Computed values

We ran DFT (PBEsol) on La4RuAg2 (C2/m) (at 6 GPa) and found that its atomic volume is 23.2 A^3/atom.

When LaAu2SbAs (P4/nmm) is calculated with r2SCAN meta-GGA, the atomic volume is 23.6 A^3/atom.

When Bi2Te2ICl (P3m1) is calculated with rev-vdW-DF2, the atomic volume is 35.6 A^3/atom.

When SnPtO4 (Cmmm) is calculated with SevenNet-l3i5 (machine-learned potential), the atomic volume is 12.0 A^3/atom.

When CaSiF6 (R-3) is calculated with HSE06 hybrid DFT (remark: doubtful: it relaxed to a cell whose proportions differ from the given one's by over 8%), the atomic volume is 14.9 A^3/atom.

We ran MACE-MPA-0 (machine-learned potential) on NiPtSi4 (P21212) and found that its atomic volume is 15.2 A^3/atom.

When ordered TiP0.5Sb0.5 (P63/mmc) is calculated with DFT (PBEsol), the atomic volume is 17.5 A^3/atom.

We ran EAM (force field) on CoPd4Ni2Au (P4mm) and found that its atomic volume is 13.9 A^3/atom.

We ran MACE-MPA-0+D3(BJ) (machine-learned potential) on RbTlHg2Sb2 (P-3m1) and found that its atomic volume is 32.7 A^3/atom.

When Ga6NAs5 (P3m1) is calculated with PET-OMat-S (machine-learned potential), the atomic volume is 21.8 A^3/atom.

When Ba2AuCuAs2 (P-6m2) (at a pressure of 6 GPa) is calculated with PBEsol+D3, the atomic volume is 23.0 A^3/atom.

We ran DFT (PBEsol) on Ti2NbVSi4 (Pmmm) and found that its atomic volume is 14.1 A^3/atom.